Computed values

| Formula | Theory | Magnetic moment enhancement for a volume increase of 1% [%] |
|---|---|---|
| AlB2-type B2Cr | r²SCAN | 2.05 |